According to rev-vdW-DF2//r2SCAN+rVV10, the reaction HBr(g) → HBr(surface, split or whole) on pristine hexagonal-phase La2O3(0001) slab after HBr adsorption at 11.6 per nm² (A = 1.20 nm² per surface cell) (remark: not checked against measurements; a rebuilt layer, which a real surface needn't reach) has an average ΔE of reaction over the coverage range from zero to the present coverage of -1.90 eV and a mean energy of reaction for raising the coverage from 7.5 per nm² to this value of -1.70 eV.
According to HSE06//r2SCAN+rVV10, the reaction HF(g) → HF(surface, split or whole) on GaN(0001) with every outermost Ga singly capped (NH2:NH3 = 3:1), after adsorptive uptake of 1.0 HF nm⁻² (A = 1.05 nm² per surface cell) (remark: not checked against measurements; the polar slab has an unscreened field) has an average ΔE of reaction over the coverage range from zero to the present coverage of -1.51 eV.
According to RPBE//r2SCAN+rVV10, the reaction HF(g) → HF(surface, split or whole) on 4H-SiC(11-20) dosed from the pristine state to 7.5 adsorbed HF per nm² (A = 1.07 nm² per surface cell) (remark: r2SCAN+rVV10 missed its lab check on metals) has an average ΔE of reaction over the coverage range from zero to the present coverage of -3.40 eV and a mean energy of reaction for raising the coverage from 3.7 per nm² to this value of -3.36 eV.
At the rev-vdW-DF2//r2SCAN+rVV10 level, the reaction H2O(g) → O(surface) + H2(g) on Ge(100)-(2×1) with singly H-capped dimer atoms and 1.6 O/nm² adsorbed (A = 1.28 nm² per surface cell) (remark: r2SCAN+rVV10 missed its lab check on metals; a rebuilt layer, which a real surface needn't reach) shows an average ΔE of reaction over the coverage range from zero to the present coverage of -0.10 eV.
At the RPBE//r2SCAN+rVV10 level, the reaction NH2(surface) + HBr(g) → Br(surface) + NH3(g) on amorphous Si3N4 with NH2 and NH (rearranged, 1.7 NH2/nm² replaced by Br) (A = 1.16 nm² per surface cell) (remark: not checked against measurements; its edge-sharing tetrahedra may be unusually reactive; one patch of a glass that a learned potential made; the starting surface has a lower form) shows a mean energy of reaction for raising the coverage from 0.9 per nm² to this value of -0.30 eV.
According to r2SCAN+rVV10, the reaction OH(surface) + 1/2 Br2(g) → Br(surface) + 1/2 O2(g) + 1/2 H2(g) on rutile SnO2(110) hydroxylated with 4.7 terminal + 4.7 bridging OH nm⁻², with 4.7 OH nm⁻² exchanged for Br (A = 1.29 nm² per surface cell) (remark: not checked against measurements; sensitive to the slab's thickness) has an average ΔE of reaction over the coverage range from zero to the present coverage of 1.68 eV.
At the rev-vdW-DF2//r2SCAN+rVV10 level, the reaction N(surface) + 2 H2O(g) → 2 O(surface) + NH3(g) + 1/2 H2(g) on ZrN(100), bare before modification, with each of 7.2 N per nm² replaced by 2 O (A = 0.84 nm² per surface cell) (remark: not checked against measurements; a rebuilt layer, which a real surface needn't reach) shows an average ΔE of reaction over the coverage range from zero to the present coverage of -2.72 eV and a mean energy of reaction for raising the coverage from 4.8 per nm² to this value of -3.74 eV.
At the RPBE//r2SCAN+rVV10 level, the reaction NH3(g) → N(surface) + 3/2 H2(g) on tungsten (110) surface, bare before adsorption, with 3.5 × 10¹⁴ N atoms/cm² adsorbed (A = 0.85 nm² per surface cell) (remark: r2SCAN+rVV10 missed its lab check) shows an average ΔE of reaction over the coverage range from zero to the present coverage of -0.85 eV.
At the RPBE//r2SCAN+rVV10 level, the reaction O(surface) + F2(g) → 2 F(surface) + 1/2 O2(g) on (0001) surface of α-quartz SiO2 at 9.7 F nm⁻², after substitution of 2.1 O nm⁻² by 2 F apiece (A = 1.44 nm² per surface cell) (remark: not checked against measurements) shows an average ΔE of reaction over the coverage range from zero to the present coverage of -3.68 eV.
At the HSE06//r2SCAN+rVV10 level, the reaction I(g) → I(surface) on initially bare Si(100), with buckled dimers (p(2×2)), after adsorbing 3.4 I per nm² (1.18 nm² cell) (remark: r2SCAN+rVV10 missed its lab check on metals) shows an average ΔE of reaction over the coverage range from zero to the present coverage of -2.86 eV.
According to HSE06//r2SCAN+rVV10, the reaction O(surface) + 1/2 S2(g) → S(surface) + 1/2 O2(g) on initially bare rutile GeO2(110), after replacing 8.4 O per nm² by S (A = 1.07 nm² per surface cell) (remark: not checked against measurements; a rebuilt layer, which a real surface needn't reach; sensitive to the slab's thickness) has an average ΔE of reaction over the coverage range from zero to the present coverage of 1.79 eV.
At the rev-vdW-DF2//r2SCAN+rVV10 level, the reaction O(g) → O(surface) on iridium (111) surface, bare before adsorption, with 1.3 × 10¹⁴ O atoms/cm² adsorbed (A = 0.76 nm² per surface cell) (remark: r2SCAN+rVV10 missed its lab check) shows an average ΔE of reaction over the coverage range from zero to the present coverage of -5.01 eV.
At the rev-vdW-DF2//r2SCAN+rVV10 level, the reaction 1/2 I2(g) → I(surface) on rhodium (100) surface, bare before adsorption, with 10.5 × 10¹⁴ I atoms/cm² adsorbed (A = 1.15 nm² per surface cell) (remark: r2SCAN+rVV10 missed its lab check; a rebuilt layer, which a real surface needn't reach; r2SCAN+rVV10's magnetism here may be an artefact) shows an average ΔE of reaction over the coverage range from zero to the present coverage of -1.57 eV and a mean energy of reaction for raising the coverage from 7.0 per nm² to this value of -0.54 eV.
According to RPBE//r2SCAN+rVV10, the reaction HF(g) → F(surface) + 1/2 H2(g) on initially bare GaAs(110), after adsorbing 3.0 F per nm² (1.35 nm² cell) (remark: r2SCAN+rVV10 missed its lab check on metals; a rebuilt layer, which a real surface needn't reach) has an average ΔE of reaction over the coverage range from zero to the present coverage of -0.53 eV.
According to rev-vdW-DF2//r2SCAN+rVV10, the reaction F(g) → F(surface) on niobium (110) surface, bare before adsorption, with 4.3 × 10¹⁴ F atoms/cm² adsorbed (A = 0.92 nm² per surface cell) (remark: r2SCAN+rVV10 missed its lab check) has an average ΔE of reaction over the coverage range from zero to the present coverage of -5.94 eV.
According to r2SCAN+rVV10, the reaction 1/2 H2(g) → H(surface) on 2D MoS2 (one monolayer thick) after uptake of 2.9 H atoms per nm² (A = 1.40 nm² per surface cell) (remark: not checked against measurements; a rebuilt layer, which a real surface needn't reach) has an average ΔE of reaction over the coverage range from zero to the present coverage of 1.09 eV and a mean energy of reaction for raising the coverage from 1.4 per nm² to this value of 0.88 eV.